1. CrMn5Fe2 [I4/mmm]: r²SCAN (remark: doubtful: the cell may not be fully relaxed) unit-cell parameter a 5.695 Å, cell parameter along the c axis 6.186 Å
2. CaRuZn [C2/m, No. 12], Sr dopant on a Ca site (SrCa), 1 out of 12: r²SCAN unit-cell parameter a 9.259 Å, cell parameter along the b axis 5.481 Å, cell parameter along the c axis 5.155 Å, doped-site bond distance d_avg, averaged over the 16 nearest neighbours 3.210 Å, per-atom volume change ΔV/V0 0.814 %
3. chalcopyrite CuGaSe₂ [I4̄2d, No. 122], Tl dopant on a Ga site (TlGa), dopant: Tl, 25%: r²SCAN unit-cell parameter a 5.673 Å, cell parameter along the c axis 11.31 Å, doped-site bond distance d_avg, averaged over the 4 nearest neighbours 2.665 Å, per-atom volume change ΔV/V0 4.323 %
4. Co₃Al₂Si [P4/mmm, No. 123]: r²SCAN unit-cell parameter a 2.792 Å, cell parameter along the c axis 8.480 Å, ρ_calc 6.503 g/cm^3, nearest-neighbor distance averaged over all atoms 2.400 Å, separation of the closest pair of atoms 2.364 Å